Computed values

Crystal & Space group & Case & Method & Remark & Result \\
\hline
diamond cubic Si & Fd-3m & Ge on Si's site next to interstitial C, charge +1, spin 1/2, about Cs symmetry, nucleus: Ge with 4 Si at 2.41 to 2.50 Å, part of the defect, 3.81 Å from the atom with the most spin & HSE06 & sensitive to the k-mesh & N↑ − N↓ in the atom's Voronoi cell 0.001 electrons; net p-electron spin within the atom's projector augmented-wave sphere -0.001 electrons \\
4H-silicon carbide & - & N–vacancy complex (N$_{C}$–V$_{C}$), 4H polytype, charge 0, spin 1/2, on the hexagonal site of C and the quasi-cubic site of C, about Cs symmetry, nucleus: Si with 4 C at 1.87 to 1.90 Å, 3.06 Å from the atom with the most spin, mean of 2 alike & DD-PBE0 on HSE06 geometries & - & N↑ − N↓ in the atom's Voronoi cell 0.012 electrons \\
monoclinic hafnium oxide & - & In–vacancy complex (In$_{Hf}$–V$_{O}$), charge +2, spin 1/2, on the O site with 3 Hf at a mean 2.08 Å, about C1 symmetry, nucleus: Hf with 7 O at 2.06 to 2.24 Å, 3.38 Å from the atom with the most spin & PBEsol on HSE06 geometries & - & N↑ − N↓ in the atom's Voronoi cell -0.003 electrons \\